isotropic Eliashberg theory in PBEsol run on Sn2NaSb2 (space group R-3m, no. 166) finished: superconducting temperature by isotropic Eliashberg theory = 2.2 K
PET-MAD, harmonic, on a structure that the potential relaxed and DFT didn't run on ThBC (space group C2/m, no. 12) finished: lowest optical phonon at Γ (negative if imaginary) by a learned potential = 98 cm⁻¹, highest phonon at Γ without the LO shift by a learned potential = 1271 cm⁻¹, lowest phonon among the waves that double the cell (negative if imaginary) by a learned potential = 64 cm⁻¹, most imaginary phonon (negative, or 0 if there is none) by a learned potential = 0 cm⁻¹, top of the phonon spectrum by a learned potential = 1271 cm⁻¹, mean phonon frequency by a learned potential = 395 cm⁻¹
PBEsol, Reuss's bound at 300 K run on Al9Au (space group Cmcm, no. 63) finished: Reuss bulk modulus at 300 K by PBEsol = 81.7 GPa
r²SCAN run on Nb3B2S2 (space group P-6m2, no. 187) finished: density = 6.69 g/cm³, cohesive energy = 6.31 eV/atom, states at Fermi level = 0.448 per eV per atom
r²SCAN run on Sn4IrSc (space group P4/nbm, no. 125) finished: width of the hyperbolic range of photon energy = 0.00 eV, chroma C* = 1, lightness L* = 76, redness a* = 0.00, yellowness b* = -1, least plasma energy over polarisations = 2.44 eV
r2SCAN+rVV10 run on BaI3Br (space group P2_1, no. 4) finished: net magnetic moment = 0.0 μB per atom
HSE run on Na2LiSbSe3 (space group P212121) finished: computed band gap = 2.7 eV
r2SCAN+rVV10 run on Sr2PBr (space group R-3m, no. 166) finished: formation energy = -1.8 eV per atom
r²SCAN run on Ni3Na2S4 (space group Fddd, no. 70) finished: electronic permittivity = 8.08, lowest optical vibration = 36 cm⁻¹, highest vibration at Γ, with the longitudinal shift = 388 cm⁻¹, frequency of Na in step with its own copies = 108 cm⁻¹
r2SCAN with spin-orbit coupling run on Bi2O2Te (space group I4/mmm) finished: inversion energy by r2SCAN (negative if inverted) = 0.71 eV
r2SCAN+rVV10, from the Fermi surface run on ThP2 (space group Pnma, no. 62) finished: mean plasma frequency = 1.08 eV
HSE run on GaAgRb2F6 (space group Fm-3m, no. 225) finished: computed least direct gap = 4.58 eV, density = 4.66 g/cm³, energy above competing phases = -26 meV/atom